Computed values

Fe₅V₄Ta (space group P4/mmm) was studied in DFT-r2SCAN, where its shear modulus μ equals 85.5 GPa, its Young's modulus of elasticity equals 210 GPa, its Poisson ratio equals 0.23, its D_calc equals 8.48 g/cm³, its bulk modulus equals 127 GPa and its universal anisotropic index equals 0.03.
CrBiCaO₅ (space group P2₁/c) was studied in r²SCAN+U, where its hole effective mass along [001] equals 6.5 m_0, its b-axis hole mass m_h,b equals 8.4 m_0 and its m_h* (⊥ bc plane) equals 37 m_0.
Y₂BaGeN₄ (space group Cmcm) was studied in DFT-r2SCAN, where its Pugh's ductility index (B/G) equals 1.58, its longitudinal wave speed c_L equals 6.45 km/s, its transverse speed of sound equals 3.78 km/s, its average sound velocity equals 4.19 km/s, its characteristic Debye temperature Θ equals 501 K and its amorphous limit of the lattice thermal conductivity equals 1.3 W/mK.
LaBa₂AsO₆ (space group Fm3̄m) was studied in DFT-HSE06, where its calculated VBM–CBM gap equals 5.65 eV.
Within r²SCAN+rVV10, Sb-121 Mossbauer data on SnKSbTe₃ (space group P2₁/m) is found to have a Sb isomer shift relative to InSb of -7.02 mm/s, a Sb quadrupole coupling constant of 1.22 mm/s, an EFG V_zz (Sb) of -2.78 ×10²¹ V/m² and an EFG asymmetry parameter η at the Sb site of 0.69.
Ag₃Ca (space group Pmmn) was studied in DFT-r2SCAN, where its formation energy per atom equals -0.19 eV atom⁻¹.
Within DFT-r2SCAN, Al₂IrCa (space group Pnma) is found to have a N(E_F) of 0.21 per eV per atom.
CoCuTeO₆ (space group Pc) was studied in r²SCAN+U, where its 3d-projected electron count per Cu site in the occupied bands equals 8.9, its occupied Cu 3d band centre relative to the VBM equals -5.16 eV, its 3d-projected electron count per Co site in the occupied bands equals 7.0, its occupied Co 3d band centre relative to the VBM equals -2.73 eV, its 5s-projected electron count per Te site in the occupied bands equals 0.7 and its occupied Te 5s band centre relative to the VBM equals -10.12 eV.
C₇H₆Cl₃NO (space group P2₁2₁2₁) was studied in r²SCAN+rVV10, where its Bader volume averaged over C sites equals 9.5 Å^3, its Bader volume averaged over H sites equals 6.4 Å^3, its Bader volume averaged over O sites equals 17.0 Å^3, its Bader volume averaged over N sites equals 11.2 Å^3 and its Bader volume averaged over Cl sites equals 28.2 Å^3.
AlPSe4 (space group C2/c) was studied in DFT-HSE06, where its calculated VBM–CBM gap equals 2.28 eV.
Within DFT-r2SCAN, Cu₄MnMg (space group F4̄3m) is found to have an optical absorption per unit volume of a small spherical particle in water between 400 and 700 nm of 20 μm²/μm³ and an optical absorption per unit volume of a small spherical particle in water between 700 and 1350 nm of 2.7 μm²/μm³.
NiTiP₂ (space group Pnma) was studied in DFT-r2SCAN, where its optical absorption per unit volume of a small spherical particle in water between 400 and 700 nm equals 13 μm²/μm³ and its optical absorption per unit volume of a small spherical particle in water between 700 and 1350 nm equals 5.1 μm²/μm³.
C₈H₁₄CdCl₂N₆O₂ (space group P1̄) was studied in r²SCAN+rVV10, where its mean atoms-in-molecules (AIM) charge on Cd equals 1.20 e, its mean atoms-in-molecules (AIM) charge on C equals 0.97 e, its mean atoms-in-molecules (AIM) charge on O equals -1.27 e, its mean atoms-in-molecules (AIM) charge on N equals -1.31 e, its mean atoms-in-molecules (AIM) charge on H equals 0.20 e and its mean atoms-in-molecules (AIM) charge on Cl equals -0.69 e.
Sr2MgSn (space group Fm-3m) was studied in DFT-r2SCAN, where its Im ε_inter at ħω = 0.5 eV equals 50, its Im ε_inter at ħω = 0.75 eV equals 23, its Im ε_inter at ħω = 1 eV equals 20, its Im ε_inter at ħω = 1.25 eV equals 27, its Im ε_inter at ħω = 1.5 eV equals 20 and its Im ε_inter at ħω = 2 eV equals 17.
Within DFT-r2SCAN, SrBi2Nb2O9 (space group Cmc21) is found to have a mean atoms-in-molecules (AIM) charge on Sr of 1.63 e, a mean atoms-in-molecules (AIM) charge on Bi of 1.98 e, a mean atoms-in-molecules (AIM) charge on Nb of 2.86 e and a mean atoms-in-molecules (AIM) charge on O of -1.26 e.
Ta5Ge (space group Cmmm) was studied in DFT-r2SCAN, where its optical absorption per unit volume of a small spherical particle in water between 400 and 700 nm equals 12 μm²/μm³ and its optical absorption per unit volume of a small spherical particle in water between 700 and 1350 nm equals 4.0 μm²/μm³.